We ran HSE06 hybrid DFT on the (0001) surface of hexagonal-diamond Ge in P63/mmc (10.1 Å film, hydrogen-capped) and found that its VBM depth below vacuum is 4.72 eV.
When a (101) slab of bct C in #139 (H-passivated thin film, t = 8.6 Å) is calculated with DFT-LDA, the VBM depth below vacuum is 3.29 eV.